Calculated properties

## CsSrCl3 (Cm), -1.5% uniaxial strain along [100]
DFT-PBEsol results
average transverse strain: 0.587 %

## Al2 C1 N1 Ti4 (P-3m1), -1.5% uniaxial strain along [1-100]
DFT-PBEsol results
average transverse strain: 0.300 %

## ordered HgS0.5Te0.5 (P-4m2), +0.5% uniaxial strain along [001]
DFT-PBEsol results
average transverse strain: -0.207 %

## Al4P2AsSb (P-42m), -1.2% uniaxial strain along [110]
DFT-PBE results
average transverse strain: 0.294 %

## Ge2 Pt6 Si1 (P-62m), -1% uniaxial strain along [1-100]
DFT (LDA) results
average transverse strain: 0.453 %

## C1 Si3 (P3m1), +1.2% uniaxial strain along [0001]
DFT-PBEsol results
average transverse strain: -0.747 %

## tetragonal SrC2 (I4/mmm), +1.5% uniaxial strain along [110]
DFT-PBE results
average transverse strain: -0.202 %

## InGa6Sb7 (R3m), +2% uniaxial strain along [11-20]
DFT-PBE results
average transverse strain: -0.493 %

## ordered PbZr0.5Ti0.5O3 (P4mm), -1% uniaxial strain along [110]
DFT-PBEsol results
average transverse strain: 0.429 %

## SnGeSeTe (R3m), +1% uniaxial strain along [0001]
DFT-PBE results
average transverse strain: -0.201 %

## Au1 Zn2 (I4/mmm), +2.25% uniaxial strain along [110]
DFT-PBEsol results
average transverse strain: -0.722 %

## Cu1 In1 P4 Sn2 (I-4), +2.4% uniaxial strain along [001]
DFT-PBEsol results
average transverse strain: -0.821 %

## Al4 Cu1 Ru1 (P21/m), +3% uniaxial strain along [001]
DFT-PBEsol results
remark: doubtful
average transverse strain: -0.777 %

## trigonal Te (P3121), -2% uniaxial strain along [1-100]
PBE+D3(BJ) results
average transverse strain: 0.581 %

## Fe3 Ge1 Zr2 (P63/mmc), +2% uniaxial strain along [0001]
DFT-PBE results
average transverse strain: -0.403 %

## Nb1 O2 (I41/amd), +1% uniaxial strain along [110]
DFT-r2SCAN results
average transverse strain: -0.359 %